{"compound": "hexagonal Co₂SSe", "space_group": "No. 187", "method": "r2SCAN meta-GGA", "E_f [eV atom⁻¹]": -0.2}
{"compound": "orthorhombic AgAuCo₂Fe₄", "space_group": "No. 47", "system": "1/1 superlattice", "method": "EAM (force field)", "remark": "doubtful: it relaxed to a cell whose proportions differ from the given one's by over 8%", "mean atomic volume [Å3/atom]": 13}
{"compound": "SSeZr", "system": "ultrathin sheet", "method": "PBE+D3(BJ)", "a-axis length [Å]": 3.702, "average nearest-neighbour interatomic distance [Å]": 2.604, "geometric thickness (center to center of the outermost atoms) [Å]": 3.050}
{"compound": "NbMoN2", "space_group": "P-3m1", "method": "DFT (PBEsol)", "mean atomic volume [Å3/atom]": 10}
{"compound": "MoSTe", "system": "ultrathin sheet, bilayer, 180° twist, S on top of Mo", "method": "PBE+D3(BJ)", "remark": "doubtful", "E_vac − E_CBM [eV]": 3.3}
{"compound": "orthorhombic CNTaW", "space_group": "No. 25", "method": "SCAN", "remark": "doubtful: it includes the strain energy of another functional's geometry", "E_f [eV atom⁻¹]": -0.7}
{"compound": "molybdenum ditelluride (MoTe₂)", "system": "ultrathin sheet, bilayer, 180° twist, Te on top of Mo", "method": "r2SCAN+rVV10", "IP [eV]": 5.1}
{"compound": "GaInS₂", "system": "ultrathin sheet, 180°-twisted bilayer, S-on-S stacking", "method": "PBE+D3(BJ)", "remark": "doubtful", "IP [eV]": 6.4}